scalar-relativistic Hartree-Fock predicts that an isolated Hf⁰–Au⁰ atom pair (lowest electronic state found, relative to the separate atoms) (remark: not checked against measurements; lacks spin-orbit coupling, which matters here) has an interatomic potential energy U(r) at r = 1.8 Å of 8.623 eV, an interatomic potential energy U(r) at r = 2 Å of 2.986 eV and an interatomic potential energy U(r) at r = 2.2 Å of 0.358 eV.
scalar-relativistic CCSD(T) predicts that an isolated pair of neutral N and I atoms (lowest electronic state found, relative to the separate atoms) (remark: not checked against measurements) has an interatomic potential energy U(r) at r = 0.2 Å of 6940.8 eV, an interatomic potential energy U(r) at r = 0.25 Å of 4290.5 eV, an interatomic potential energy U(r) at r = 0.3 Å of 2825.6 eV, an interatomic potential energy U(r) at r = 0.45 Å of 1052.8 eV, an interatomic potential energy U(r) at r = 0.5 Å of 782.2 eV and an interatomic potential energy U(r) at r = 0.6 Å of 446.1 eV.
scalar-relativistic ωB97M-V predicts that an isolated pair of neutral Ca and Mo atoms (lowest electronic state found, relative to the separate atoms) (remark: not checked against measurements) has an interatomic potential energy U(r) at r = 0.6 Å of 856.1 eV, an interatomic potential energy U(r) at r = 0.7 Å of 517.7 eV, an interatomic potential energy U(r) at r = 0.8 Å of 311.8 eV, an interatomic potential energy U(r) at r = 0.9 Å of 189.8 eV, an interatomic potential energy U(r) at r = 1 Å of 120.7 eV and an interatomic potential energy U(r) at r = 1.1 Å of 78.03 eV.
scalar-relativistic PBE0 predicts that an isolated Ne⁰–La⁰ atom pair (lowest electronic state found, relative to the separate atoms) (remark: not checked against measurements) has an interatomic potential energy U(r) at r = 1.1 Å of 57.44 eV, an interatomic potential energy U(r) at r = 1.2 Å of 39.01 eV, an interatomic potential energy U(r) at r = 1.3 Å of 27.09 eV, an interatomic potential energy U(r) at r = 1.4 Å of 18.95 eV, an interatomic potential energy U(r) at r = 1.5 Å of 13.22 eV and an interatomic potential energy U(r) at r = 1.6 Å of 9.148 eV.
scalar-relativistic MP2 gives an isolated F⁰–Mo⁰ atom pair (lowest electronic state found, relative to the separate atoms) (remark: not checked against measurements) an interatomic potential energy U(r) at r = 0.3 Å of 2942.5 eV, an interatomic potential energy U(r) at r = 0.35 Å of 1999.4 eV, an interatomic potential energy U(r) at r = 0.4 Å of 1412.9 eV, an interatomic potential energy U(r) at r = 0.45 Å of 1031.2 eV, an interatomic potential energy U(r) at r = 0.5 Å of 767.0 eV and an interatomic potential energy U(r) at r = 0.6 Å of 424.6 eV.
scalar-relativistic CCSD(T) predicts that an isolated B⁰–As⁰ atom pair (lowest electronic state found, relative to the separate atoms) (remark: not checked against measurements) has an interatomic potential energy U(r) at r = 0.1 Å of 11470.3 eV, an interatomic potential energy U(r) at r = 0.125 Å of 7942.2 eV, an interatomic potential energy U(r) at r = 0.15 Å of 5734.2 eV, an interatomic potential energy U(r) at r = 0.2 Å of 3257.2 eV, an interatomic potential energy U(r) at r = 0.25 Å of 2032.4 eV and an interatomic potential energy U(r) at r = 0.3 Å of 1369.6 eV.
scalar-relativistic Hartree-Fock predicts that an isolated pair of neutral F and Sn atoms (lowest electronic state found, relative to the separate atoms) (remark: not checked against measurements) has an interatomic potential energy U(r) at r = 1.1 Å of 45.90 eV, an interatomic potential energy U(r) at r = 1.2 Å of 26.03 eV, an interatomic potential energy U(r) at r = 1.3 Å of 13.69 eV, an interatomic potential energy U(r) at r = 1.4 Å of 6.191 eV, an interatomic potential energy U(r) at r = 1.5 Å of 1.742 eV and an interatomic potential energy U(r) at r = 1.6 Å of -0.810 eV.
scalar-relativistic ωB97M-V gives an isolated Cl⁰–Cd⁰ atom pair (lowest electronic state found, relative to the separate atoms) (remark: not checked against measurements) an interatomic potential energy U(r) at r = 2.2 Å of -1.929 eV.
scalar-relativistic ωB97M-V predicts that an isolated Zn⁰–Xe⁰ atom pair (lowest electronic state found, relative to the separate atoms) (remark: not checked against measurements) has an interatomic potential energy U(r) at r = 2.2 Å of 2.813 eV, an interatomic potential energy U(r) at r = 2.4 Å of 1.647 eV, an interatomic potential energy U(r) at r = 2.6 Å of 0.969 eV, an interatomic potential energy U(r) at r = 2.8 Å of 0.560 eV, an interatomic potential energy U(r) at r = 3 Å of 0.312 eV and an interatomic potential energy U(r) at r = 3.25 Å of 0.136 eV.
scalar-relativistic MP2 predicts that an isolated N⁰–Ag⁰ atom pair (lowest electronic state found, relative to the separate atoms) (remark: not checked against measurements) has an interatomic potential energy U(r) at r = 1 Å of 43.78 eV, an interatomic potential energy U(r) at r = 1.1 Å of 26.61 eV, an interatomic potential energy U(r) at r = 1.2 Å of 15.82 eV, an interatomic potential energy U(r) at r = 1.3 Å of 9.164 eV, an interatomic potential energy U(r) at r = 1.4 Å of 5.281 eV and an interatomic potential energy U(r) at r = 1.5 Å of 2.756 eV.
scalar-relativistic PBE0 predicts that an isolated Ne⁰–Sb⁰ atom pair (lowest electronic state found, relative to the separate atoms) (remark: not checked against measurements) has an interatomic potential energy U(r) at r = 3 Å of 0.112 eV and an interatomic potential energy U(r) at r = 3.25 Å of 0.046 eV.
scalar-relativistic MP2 gives an isolated F⁰–Au⁰ atom pair (lowest electronic state found, relative to the separate atoms) (remark: not checked against measurements) an interatomic potential energy U(r) at r = 0.6 Å of 586.4 eV, an interatomic potential energy U(r) at r = 0.7 Å of 334.7 eV, an interatomic potential energy U(r) at r = 0.8 Å of 198.4 eV, an interatomic potential energy U(r) at r = 0.9 Å of 119.8 eV, an interatomic potential energy U(r) at r = 1 Å of 72.07 eV and an interatomic potential energy U(r) at r = 1.1 Å of 42.23 eV.
scalar-relativistic MP2 gives an isolated pair of neutral Ar and Tl atoms (lowest electronic state found, relative to the separate atoms) (remark: not checked against measurements) an interatomic potential energy U(r) at r = 0.45 Å of 2818.5 eV, an interatomic potential energy U(r) at r = 0.5 Å of 2056.2 eV, an interatomic potential energy U(r) at r = 0.6 Å of 1172.8 eV, an interatomic potential energy U(r) at r = 0.7 Å of 696.5 eV, an interatomic potential energy U(r) at r = 0.8 Å of 422.1 eV and an interatomic potential energy U(r) at r = 0.9 Å of 265.1 eV.
scalar-relativistic Hartree-Fock predicts that an isolated pair of neutral Li and Ge atoms (lowest electronic state found, relative to the separate atoms) (remark: not checked against measurements) has an interatomic potential energy U(r) at r = 0.3 Å of 794.9 eV, an interatomic potential energy U(r) at r = 0.35 Å of 553.2 eV, an interatomic potential energy U(r) at r = 0.4 Å of 403.0 eV, an interatomic potential energy U(r) at r = 0.45 Å of 302.7 eV, an interatomic potential energy U(r) at r = 0.5 Å of 230.7 eV and an interatomic potential energy U(r) at r = 0.6 Å of 135.5 eV.
scalar-relativistic LDA gives an isolated Sr⁰–Pb⁰ atom pair (lowest electronic state found, relative to the separate atoms) (remark: not checked against measurements; lacks spin-orbit coupling, which matters here) an interatomic potential energy U(r) at r = 1.8 Å of 12.96 eV, an interatomic potential energy U(r) at r = 2 Å of 5.911 eV, an interatomic potential energy U(r) at r = 2.2 Å of 2.413 eV, an interatomic potential energy U(r) at r = 2.4 Å of 0.480 eV, an interatomic potential energy U(r) at r = 2.6 Å of -0.805 eV and an interatomic potential energy U(r) at r = 2.8 Å of -1.424 eV.
scalar-relativistic r²SCAN predicts that an isolated Cr⁰–Pb⁰ atom pair (lowest electronic state found, relative to the separate atoms) (remark: not checked against measurements; lacks spin-orbit coupling, which matters here) has an interatomic potential energy U(r) at r = 1 Å of 191.1 eV, an interatomic potential energy U(r) at r = 1.1 Å of 127.7 eV, an interatomic potential energy U(r) at r = 1.2 Å of 85.90 eV, an interatomic potential energy U(r) at r = 1.3 Å of 57.48 eV, an interatomic potential energy U(r) at r = 1.4 Å of 38.16 eV and an interatomic potential energy U(r) at r = 1.5 Å of 24.90 eV.
scalar-relativistic Hartree-Fock predicts that an isolated pair of neutral Cs and Ta atoms (lowest electronic state found, relative to the separate atoms) (remark: not checked against measurements; lacks spin-orbit coupling, which matters here) has an interatomic potential energy U(r) at r = 2 Å of 8.194 eV, an interatomic potential energy U(r) at r = 2.2 Å of 4.041 eV, an interatomic potential energy U(r) at r = 2.4 Å of 2.098 eV, an interatomic potential energy U(r) at r = 2.6 Å of 1.193 eV and an interatomic potential energy U(r) at r = 2.8 Å of 0.755 eV.
scalar-relativistic CCSD(T) gives an isolated H⁰–Hg⁰ atom pair (lowest electronic state found, relative to the separate atoms) (remark: not checked against measurements) an interatomic potential energy U(r) at r = 0.7 Å of 45.06 eV, an interatomic potential energy U(r) at r = 0.8 Å of 26.73 eV, an interatomic potential energy U(r) at r = 0.9 Å of 15.96 eV, an interatomic potential energy U(r) at r = 1 Å of 9.413 eV, an interatomic potential energy U(r) at r = 1.1 Å of 5.370 eV and an interatomic potential energy U(r) at r = 1.2 Å of 2.870 eV.
scalar-relativistic LDA predicts that an isolated pair of neutral Se and Te atoms (lowest electronic state found, relative to the separate atoms) (remark: not checked against measurements) has an interatomic potential energy U(r) at r = 0.3 Å of 10432.2 eV, an interatomic potential energy U(r) at r = 0.35 Å of 7085.3 eV, an interatomic potential energy U(r) at r = 0.4 Å of 4976.4 eV, an interatomic potential energy U(r) at r = 0.45 Å of 3501.6 eV, an interatomic potential energy U(r) at r = 0.5 Å of 2538.5 eV and an interatomic potential energy U(r) at r = 0.6 Å of 1440.0 eV.
scalar-relativistic CCSD(T) predicts that an isolated Cs⁰–Pt⁰ atom pair (lowest electronic state found, relative to the separate atoms) (remark: not checked against measurements; lacks spin-orbit coupling, which matters here) has an interatomic potential energy U(r) at r = 1.2 Å of 139.3 eV, an interatomic potential energy U(r) at r = 1.3 Å of 88.28 eV, an interatomic potential energy U(r) at r = 1.4 Å of 55.76 eV, an interatomic potential energy U(r) at r = 1.5 Å of 34.77 eV, an interatomic potential energy U(r) at r = 1.6 Å of 21.11 eV and an interatomic potential energy U(r) at r = 1.8 Å of 6.451 eV.
scalar-relativistic ωB97M-V gives an isolated Ru⁰–Te⁰ atom pair (lowest electronic state found, relative to the separate atoms) (remark: not checked against measurements) an interatomic potential energy U(r) at r = 1.4 Å of 46.23 eV, an interatomic potential energy U(r) at r = 1.5 Å of 28.73 eV, an interatomic potential energy U(r) at r = 1.6 Å of 17.31 eV, an interatomic potential energy U(r) at r = 1.8 Å of 5.120 eV, an interatomic potential energy U(r) at r = 2 Å of -0.202 eV and an interatomic potential energy U(r) at r = 2.2 Å of -2.282 eV.
scalar-relativistic r²SCAN gives an isolated Zr⁰–Te⁰ atom pair (lowest electronic state found, relative to the separate atoms) (remark: not checked against measurements; r2SCAN's free Zr atom has a configuration that isn't the lowest in CCSD(T)) an interatomic potential energy U(r) at r = 1.8 Å of 8.464 eV, an interatomic potential energy U(r) at r = 2 Å of 0.778 eV, an interatomic potential energy U(r) at r = 2.2 Å of -2.730 eV and an interatomic potential energy U(r) at r = 2.4 Å of -4.042 eV.
scalar-relativistic ωB97M-V gives an isolated H⁰–I⁰ atom pair (lowest electronic state found, relative to the separate atoms) (remark: not checked against measurements) an interatomic potential energy U(r) at r = 1.2 Å of -0.036 eV and an interatomic potential energy U(r) at r = 1.3 Å of -1.799 eV.
scalar-relativistic r²SCAN gives an isolated Na⁰–Ti⁰ atom pair (lowest electronic state found, relative to the separate atoms) (remark: not checked against measurements; r2SCAN's free Ti atom has a configuration that isn't the lowest in CCSD(T)) an interatomic potential energy U(r) at r = 0.7 Å of 190.8 eV, an interatomic potential energy U(r) at r = 0.8 Å of 125.8 eV, an interatomic potential energy U(r) at r = 0.9 Å of 86.40 eV, an interatomic potential energy U(r) at r = 1 Å of 59.05 eV, an interatomic potential energy U(r) at r = 1.1 Å of 39.50 eV and an interatomic potential energy U(r) at r = 1.2 Å of 26.25 eV.
scalar-relativistic LDA gives an isolated N⁰–V⁰ atom pair (lowest electronic state found, relative to the separate atoms) (remark: not checked against measurements) an interatomic potential energy U(r) at r = 0.8 Å of 55.85 eV, an interatomic potential energy U(r) at r = 0.9 Å of 28.10 eV, an interatomic potential energy U(r) at r = 1 Å of 12.59 eV, an interatomic potential energy U(r) at r = 1.1 Å of 3.636 eV, an interatomic potential energy U(r) at r = 1.2 Å of -1.662 eV and an interatomic potential energy U(r) at r = 1.3 Å of -4.692 eV.
scalar-relativistic LDA gives an isolated He⁰–I⁰ atom pair (lowest electronic state found, relative to the separate atoms) (remark: not checked against measurements) an interatomic potential energy U(r) at r = 0.35 Å of 639.6 eV, an interatomic potential energy U(r) at r = 0.4 Å of 459.7 eV, an interatomic potential energy U(r) at r = 0.45 Å of 341.8 eV, an interatomic potential energy U(r) at r = 0.5 Å of 260.4 eV, an interatomic potential energy U(r) at r = 0.6 Å of 158.0 eV and an interatomic potential energy U(r) at r = 0.7 Å of 97.92 eV.
scalar-relativistic LDA predicts that an isolated pair of neutral Mg and Tl atoms (lowest electronic state found, relative to the separate atoms) (remark: not checked against measurements; lacks spin-orbit coupling, which matters here) has an interatomic potential energy U(r) at r = 0.9 Å of 195.7 eV, an interatomic potential energy U(r) at r = 1 Å of 125.3 eV, an interatomic potential energy U(r) at r = 1.1 Å of 80.80 eV, an interatomic potential energy U(r) at r = 1.2 Å of 52.97 eV, an interatomic potential energy U(r) at r = 1.3 Å of 35.37 eV and an interatomic potential energy U(r) at r = 1.4 Å of 24.01 eV.
scalar-relativistic ωB97M-V gives an isolated V⁰–Se⁰ atom pair (lowest electronic state found, relative to the separate atoms) (remark: not checked against measurements) an interatomic potential energy U(r) at r = 0.25 Å of 8355.9 eV, an interatomic potential energy U(r) at r = 0.3 Å of 5446.5 eV, an interatomic potential energy U(r) at r = 0.35 Å of 3764.8 eV, an interatomic potential energy U(r) at r = 0.4 Å of 2612.0 eV, an interatomic potential energy U(r) at r = 0.45 Å of 1817.5 eV and an interatomic potential energy U(r) at r = 0.5 Å of 1302.1 eV.
scalar-relativistic ωB97M-V gives an isolated C⁰–Br⁰ atom pair (lowest electronic state found, relative to the separate atoms) (remark: not checked against measurements) an interatomic potential energy U(r) at r = 1.5 Å of -1.701 eV and an interatomic potential energy U(r) at r = 1.6 Å of -2.824 eV.
scalar-relativistic Hartree-Fock predicts that an isolated Al⁰–Xe⁰ atom pair (lowest electronic state found, relative to the separate atoms) (remark: not checked against measurements) has an interatomic potential energy U(r) at r = 0.6 Å of 798.6 eV, an interatomic potential energy U(r) at r = 0.7 Å of 493.6 eV, an interatomic potential energy U(r) at r = 0.8 Å of 308.8 eV, an interatomic potential energy U(r) at r = 0.9 Å of 200.7 eV, an interatomic potential energy U(r) at r = 1 Å of 136.7 eV and an interatomic potential energy U(r) at r = 1.1 Å of 96.82 eV.
scalar-relativistic LDA gives an isolated Fe⁰–Sn⁰ atom pair (lowest electronic state found, relative to the separate atoms) (remark: not checked against measurements) an interatomic potential energy U(r) at r = 0.3 Å of 8211.3 eV, an interatomic potential energy U(r) at r = 0.35 Å of 5533.7 eV, an interatomic potential energy U(r) at r = 0.4 Å of 3860.1 eV, an interatomic potential energy U(r) at r = 0.45 Å of 2786.5 eV, an interatomic potential energy U(r) at r = 0.5 Å of 2027.9 eV and an interatomic potential energy U(r) at r = 0.6 Å of 1073.9 eV.
scalar-relativistic LDA gives an isolated Sb⁰–Ta⁰ atom pair (lowest electronic state found, relative to the separate atoms) (remark: not checked against measurements; lacks spin-orbit coupling, which matters here) an interatomic potential energy U(r) at r = 1.1 Å of 182.1 eV, an interatomic potential energy U(r) at r = 1.2 Å of 119.0 eV, an interatomic potential energy U(r) at r = 1.3 Å of 77.67 eV, an interatomic potential energy U(r) at r = 1.4 Å of 50.39 eV, an interatomic potential energy U(r) at r = 1.5 Å of 32.53 eV and an interatomic potential energy U(r) at r = 1.6 Å of 20.63 eV.